Simulation summary

an unsupported (110) nanosheet comprising 6 cationic layers of t-Hf0.5Zr0.5O2 (P42/nmc) (hkl for a 3.6 × 3.6 × 5.2 Å cell, Hf/Zr planes alternating, +2 O (peroxide) per face per 26 Å²) was studied in r2SCAN+rVV10 (remark: not checked against measurements; it may have no barrier to the lower form; only metastable; the k-mesh can miss a band edge), where its χ (bulk CBM, two-surface average) equals 4.78 eV.

Within r2SCAN+rVV10, an unsupported (100) nanosheet comprising 7 cationic layers of t-ZrO2 (P42/nmc) (bare slab, Miller indices for a 3.6 × 3.6 × 5.2 Å cell) (remark: not checked against measurements; the k-mesh can miss a band edge) is found to have a χ (bulk CBM, two-surface average) of 1.55 eV.

Within one-shot HSE06 on r2SCAN+rVV10 orbitals and geometries, I41/amd TiO2 (anatase) as a freestanding (112) slab 6 cation layers thick (nothing adsorbed on either face) (remark: not checked against measurements; one-shot gaps come out too wide in this compound; the k-mesh can miss a band edge) is found to have a χ (mean of both faces) of 4.65 eV and a calculated bandgap energy (counting any surface states) of 4.2 eV.

an m-HfO2 (110) slab in vacuum (P21/c, 8 cation layers) (3 O replaced by NH on each surface per 38 Å² cell) was studied in one-shot HSE06 on r2SCAN+rVV10 orbitals and geometries (remark: not checked against measurements; sensitive to the arrangement of H; the k-mesh can miss a band edge), where its χ (bulk CBM, two-surface average) equals 0.37 eV.

free-standing wz-AlN(0001) (bulk space group P6_3mc, thickness of 6 cation layers) (2×2 supercell, 3 OH⁻ adsorbed on the positive surface and as many H⁺ on the negative surface per 33 Å² cell) was studied in HSE06 on r2SCAN+rVV10 geometries (remark: not checked against measurements; sensitive to the arrangement of H; the k-mesh can miss a band edge), where its bulk-based EA of the positively polarized surface equals 0.69 eV and its χ (bulk CBM, P⁻ surface) equals -0.91 eV.

a free-standing rock-salt (Fm-3m) GaN(100) slab with 5 cation layers (nothing adsorbed on either face) was studied in r2SCAN+rVV10 (remark: not checked against measurements; the k-mesh can miss a band edge), where its χ (bulk CBM, two-surface average) equals 3.77 eV.

Within one-shot HSE06 on r2SCAN+rVV10 orbitals and geometries, a freestanding (110)-oriented cubic fluorite CeO2 (Fm-3m) film 8 cation layers thick (HF coverage of 2 per 42 Å² on each side) (remark: not checked against measurements; sensitive to the arrangement of H; one-shot gaps come out too wide in this compound; the k-mesh can miss a band edge) is found to have an electron affinity of the surface with the higher vacuum level of 4.77 eV, an EEA on the low-vacuum-level side of the slab of 2.87 eV and a calculated bandgap energy (counting any surface states) of 4.4 eV.

an unsupported (11-20) slab of corundum-type α-Al2O3 (space group R-3c) containing 8 cation layers (bare slab, Miller indices for a 4.8 × 4.8 × 13.0 Å cell) was studied in one-shot HSE06 on r2SCAN+rVV10 orbitals and geometries (remark: not checked against measurements; the k-mesh can miss a band edge), where its χ (bulk CBM, two-surface average) equals 1.49 eV.